Calculated properties

PBEsol on r²SCAN geometries run on rhenium (Re) in P63/mmc, no. 194, substitutional Si solute on the Re site at the (0001) deformation fault (I2) (remark: not checked against measurements; the reference site may not be converged) finished: ΔE_seg (site adjacent to the fault plane, nearest position, negative = segregation favored) = 0.263 eV, minimum segregation energy among sites near the fault, negative if attractive = 0.000 eV
PBEsol on rescaled r²SCAN geometries (VASP) run on scandium trialuminide (Al3Sc) in Pm-3m, no. 221, Ta_Sc at the (111) APB, R = 1/2[1-10] (remark: not checked against measurements; the reference site may not be converged) finished: ΔE_seg (site adjacent to the fault plane, nearest position, negative = segregation favored) = -0.467 eV
r²SCAN run on ZnTe in F-43m, Se on Te's site at the coherent twin boundary on (111), a rotation twin, charge 0 (remark: not checked against measurements) finished: ΔE_seg (site adjacent to the fault plane, nearest position, negative = segregation favored) = 0.007 eV, minimum segregation energy among sites near the fault, negative if attractive = 0.001 eV, change in fault energy per 1% of sites, estimated for a dilute random solid solution = 0.0 mJ/m²
PBEsol on r²SCAN geometries run on indium mononitride (InN) in P63mc, no. 186, substitutional Mn solute on the In site at the (0001) deformation fault (I2), net charge -1 e (remark: not checked against measurements) finished: dopant segregation energy at the site closest to the fault plane, taken from the side of the polar fault with the lower dopant energy, negative values meaning segregation is favored = 0.064 eV, dopant segregation energy at the most favorable site near the fault, taken from the side of the polar fault with the lower dopant energy, negative values meaning segregation is favored = 0.013 eV
PBEsol on r²SCAN geometries run on Cu in Fm-3m, Ti on Cu's site at the top of the slip by 1/2[1-10] on (110) (remark: not checked against measurements; the reference site may not be converged) finished: ΔE_seg (site adjacent to the fault plane, nearest position, negative = segregation favored) = -0.002 eV, minimum segregation energy among sites near the fault, negative if attractive = -0.113 eV
RPBE on rescaled rev-vdW-DF2 geometries run on one Cu atom filling a single Sc vacancy in the top atomic layer of the Sc-terminated (010) facet of ScSi, axes c < a < b (remark: the same calculation in rev-vdW-DF2 missed its lab check on pure metals; reference state: run without spin, though it may be magnetic) finished: segregation energy ΔE_seg referenced to a like site 4.8 Å beneath the surface (negative values favour this site) = -0.82 eV
RPBE on r²SCAN geometries run on iridium (Ir) in Fm-3m, no. 225, N interstitial at the (111) coherent twin boundary (remark: not checked against measurements) finished: minimum segregation energy over the fault sites (E_seg < 0 when bound) = -0.022 eV
HSE06 on r²SCAN geometries run on Si in Fd-3m, interstitial Co at the intrinsic stacking fault on (111), charge +1 (remark: not checked against measurements) finished: minimum segregation energy over the fault sites (E_seg < 0 when bound) = 0.308 eV, minimum segregation energy among sites near the fault, negative if attractive = -0.006 eV
RPBE on r²SCAN geometries run on Ru in P63/mmc, Ca on Ru's site at the I2 stacking fault on (0001) (remark: not checked against measurements; the reference site may not be converged) finished: ΔE_seg (site adjacent to the fault plane, nearest position, negative = segregation favored) = -0.945 eV
r²SCAN run on aluminium nitride (AlN) in P63mc, no. 186, selenium on a nitrogen site at an I1-type (0001) stacking fault, net charge +1 e (remark: not checked against measurements) finished: dopant segregation energy at the site closest to the fault plane, taken from the side of the polar fault with the lower dopant energy, negative values meaning segregation is favored = -0.031 eV, dopant segregation energy at the most favorable site near the fault, taken from the side of the polar fault with the lower dopant energy, negative values meaning segregation is favored = -0.040 eV
PBEsol on rescaled r²SCAN geometries (VASP) run on gallium monoarsenide (GaAs) in F-43m, no. 216, Ge_As at the (110) APB, after in-plane rigid-body translation from the ideal configuration, in the -1 charge state (remark: not checked against measurements) finished: ΔE_seg (site adjacent to the fault plane, nearest position, negative = segregation favored) = -0.308 eV
r²SCAN+rVV10 on rescaled rev-vdW-DF2 geometries run on substitutional I at the Si site 2.6 Å below the Si-terminated (011) surface of MnP-type RhSi, lattice parameters b < a < c (remark: the same calculation in rev-vdW-DF2 missed its lab check on pure metals; reference state: a whole plane shifted sideways, so it may depend on the slab's size) finished: segregation energy ΔE_seg referenced to a like site 4.2 Å beneath the surface (negative values favour this site) = 0.55 eV
r²SCAN (VASP) run on indium monophosphide (InP) in F-43m, no. 216, antimony on a phosphorus site at a coherent twin boundary (CTB) on (111), ortho-twin, in the 0 charge state (remark: not checked against measurements) finished: ΔE_seg (site adjacent to the fault plane, nearest position, negative = segregation favored) = -0.004 eV
PBEsol on r²SCAN geometries run on Zr in P63/mmc, As on Zr's site at the I2 stacking fault on (0001) (remark: not checked against measurements) finished: ΔE_seg (site adjacent to the fault plane, nearest position, negative = segregation favored) = -0.406 eV
r²SCAN run on elemental rhodium (Rh) in Fm-3m, no. 225, Be_Rh at the unstable stacking fault along the 1/6[11-2] slip path on (111) (remark: not checked against measurements) finished: ΔE_seg (site adjacent to the fault plane, nearest position, negative = segregation favored) = -0.075 eV, change in fault energy per 1% of sites, estimated for a dilute random solid solution = -6.3 mJ/m²
HSE06 on r²SCAN geometries run on InAs in F-43m, Sb on As's site at the coherent twin boundary on (111), a rotation twin, charge 0 (remark: not checked against measurements) finished: ΔE_seg (site adjacent to the fault plane, nearest position, negative = segregation favored) = -0.003 eV
PBEsol on rescaled r²SCAN geometries (VASP) run on gallium monophosphide (GaP) in F-43m, no. 216, germanium on a gallium site at a coherent twin boundary (CTB) on (111), ortho-twin, in the +1 charge state (remark: not checked against measurements; uncertain by about 0.005 eV from the potential step across the fault) finished: dopant segregation energy at the site closest to the fault plane, taken from the side of the polar fault with the lower dopant energy, negative values meaning segregation is favored = 0.000 eV, dopant segregation energy at the most favorable site near the fault, taken from the side of the polar fault with the lower dopant energy, negative values meaning segregation is favored = -0.005 eV
PBEsol on r²SCAN geometries run on hafnium metal (Hf) in P63/mmc, no. 194, substitutional Nb solute on the Hf site at the (0001) deformation fault (I2) (remark: not checked against measurements) finished: ΔE_seg (site adjacent to the fault plane, nearest position, negative = segregation favored) = -0.155 eV
r²SCAN (VASP) run on gold (Au) in Fm-3m, no. 225, B interstitial at the (111) intrinsic stacking fault (remark: not checked against measurements) finished: minimum segregation energy over the fault sites (E_seg < 0 when bound) = -0.346 eV
RPBE on rescaled rev-vdW-DF2 geometries run on N substituting for one Al atom at a depth of 2.3 Å in Al-terminated θ-CuAl2(001), optimized geometry has N off its nominal site (remark: the same calculation in rev-vdW-DF2 missed its lab check on pure metals; metastable, as a structure with a displaced host atom lies lower; reference state: metastable, as a structure with a displaced host atom lies lower) finished: segregation energy ΔE_seg referenced to a like site 4.7 Å beneath the surface (negative values favour this site) = 0.05 eV
r²SCAN run on osmium (Os) in P63/mmc, no. 194, substitutional S solute on the Os site at the (0001) deformation fault (I2) (remark: not checked against measurements; the reference site may not be converged; a lower structure may be missing) finished: ΔE_seg (site adjacent to the fault plane, nearest position, negative = segregation favored) = -0.615 eV
RPBE on r²SCAN geometries run on MoSi2 in I4/mmm, N on Si's site at the stacking fault on (110), with a shift of 1/4[1-11] (remark: not checked against measurements; a lower structure may be missing) finished: ΔE_seg (site adjacent to the fault plane, nearest position, negative = segregation favored) = 0.020 eV, minimum segregation energy among sites near the fault, negative if attractive = -0.270 eV
RPBE on r²SCAN geometries run on platinum (Pt) in Fm-3m, no. 225, Pb_Pt at the unstable stacking fault along the 1/6[11-2] slip path on (111) (remark: not checked against measurements) finished: ΔE_seg (site adjacent to the fault plane, nearest position, negative = segregation favored) = -0.247 eV
r²SCAN run on molybdenum (Mo) in Im-3m, no. 229, beryllium on a molybdenum site at a coherent twin boundary (CTB) on (112) (remark: not checked against measurements; the reference site may not be converged) finished: ΔE_seg (site adjacent to the fault plane, nearest position, negative = segregation favored) = 0.123 eV, minimum segregation energy among sites near the fault, negative if attractive = -0.196 eV